Simulation summary

Task: estimate the r2SCAN result for the (010) surface of KSnH [P21/m] (13.7 Å film).
Answer: height difference between the highest and lowest nuclei in the film 11.49 Å and closest atom–atom distance 1.802 Å

Task: estimate the HSE06 result for the CsHO (100) surface [Pnma, orthorhombic] (d_slab = 6.6 Å).
Answer: height difference between the highest and lowest nuclei in the film 6.397 Å and closest atom–atom distance 0.959 Å

Task: estimate the r2SCAN result for the H2V2O5 (100) surface [C2/m, monoclinic] (d_slab = 11.9 Å).
Answer: height difference between the highest and lowest nuclei in the film 10.49 Å and closest atom–atom distance 0.997 Å

Q: What does HSE06 give for the HfH2Se2 (010) surface [C2/m, monoclinic] (d_slab = 11.4 Å)?
A: The height difference between the highest and lowest nuclei in the film is 9.930 Å and the closest atom–atom distance is 0.745 Å.

Task: estimate the HSE06 result for the LiC2HO2 (010) surface [P-1, triclinic] (d_slab = 9.4 Å).
Answer: height difference between the highest and lowest nuclei in the film 7.769 Å and closest atom–atom distance 1.082 Å

Q: What does r2SCAN give for the AlB2P2As (100) surface [I-4m2, tetragonal] (d_slab = 5.2 Å) (remark: doubtful: the cell's symmetry or starting geometry may have kept it from a lower structure)?
A: The height difference between the highest and lowest nuclei in the film is 3.956 Å.

Task: estimate the HSE06 result for the K2RbH2F (001) surface [I4/mmm, tetragonal] (d_slab = 8.4 Å).
Answer: height difference between the highest and lowest nuclei in the film 5.730 Å and closest atom–atom distance 2.801 Å

Q: What does r2SCAN give for the Cs2SiH2F4 (010) surface [C2/m, monoclinic] (d_slab = 11.8 Å)?
A: The height difference between the highest and lowest nuclei in the film is 10.97 Å and the closest atom–atom distance is 1.518 Å.

Q: What does r2SCAN give for the HfScGe4 (010) surface [Amm2, orthorhombic] (d_slab = 5.7 Å) (remark: doubtful: the cells may differ in a second way, such as a distortion that only some of them made, so their differences needn't come from the stated change)?
A: The height difference between the highest and lowest nuclei in the film is 4.136 Å.

Q: What does r2SCAN give for the Bi2BaLi4 (10-10) surface [R-3m, rhombohedral] (d_slab = 5.6 Å) (remark: doubtful: the cells may differ in a second way, such as a distortion that only some of them made, so their differences needn't come from the stated change)?
A: The height difference between the highest and lowest nuclei in the film is 7.824 Å.

Task: estimate the HSE06 result for the CoLiNa2H6 (110) surface [Fm-3m, cubic] (d_slab = 7.4 Å).
Answer: height difference between the highest and lowest nuclei in the film 7.143 Å and closest atom–atom distance 1.506 Å

Q: What does PBEsol give for the (001) surface of Sr3GeO [Pnma] (14.1 Å film)?
A: The height difference between the highest and lowest nuclei in the film is 13.16 Å and the closest atom–atom distance is 2.418 Å.